{"formula": "W2MoReS8", "sg": "Imm2, #44", "xc": "rev-vdW-DF2", "remark": "doubtful: the average over energy may be far from the value at the Fermi level itself, and can even change the other way", "density of states within about 0.4 eV of the Fermi energy [states/eV per atom]": 0.248}
{"formula": "SrCuIn3", "sg": "I4mm", "xc": "HSE06", "density of states within about 0.2 eV of the Fermi energy [states/eV per atom]": 0.329}
{"formula": "CaMg3C4O12", "sg": "R32, #155", "case": "Se_{O} defect (site 2 of 3), 1 in every 24 substituted", "xc": "MACE-MPA-0 (machine-learned potential)", "ΔE_sub [eV]": 5.46}
{"formula": "HfTi2TaN4", "sg": "Pmm2, #25", "case": "neutral Ti_{Ta} defect, 32-atom supercell", "xc": "r²SCAN", "mean outward relaxation of the nearest neighbours around the defect [angstrom]": 0.003, "maximum host-atom displacement [angstrom]": 0.031}